DFT results

TiSi2 in Fddd, no. 70, randomly placed Ru atoms on Ti sites, 11.9 per 100 lattice sites, or 36% of the Ti sites by r2SCAN on PBEsol geometries => rough share of the projected density of states at the Fermi level (on Ti) 51 %, rough share of the projected density of states at the Fermi level (on Si) 17 %, rough share of the projected density of states at the Fermi level (on Ru) 32 %
Al in Fm-3m, no. 225, randomly placed Br atoms on Al sites, 2.9 per 100 lattice sites by r2SCAN on PBEsol geometries (remark: many defects may have changed form on relaxing) => rough share of the projected density of states at the Fermi level (on Al) 95 %, rough share of the projected density of states at the Fermi level (on Br) 5 %